Simulation summary

With DFT-r2SCAN, we obtain for a Zn atom (bonded to 4 O; 2.47 Å from the defect) at interstitial H (charge -1; as a hydroxyl; nearest metals Ga at 2.4 Å, Zn at 2.5 Å, Ga at 2.5 Å, Zn at 2.7 Å and Zn at 2.8 Å) in amorphous InGaZnO4 (cooled at 3 K/ps) (remark: such values missed their lab check; a learned potential made the glass; it may ionize in a larger cell; metals trap two of the electrons, and in HSE06 such forms are almost never as stable as charge +1; includes a lasting rearrangement of the glass) a nuclear quadrupole coupling constant C_Q of ⁶⁷Zn of 24.6 MHz and an EFG asymmetry parameter η of 0.30.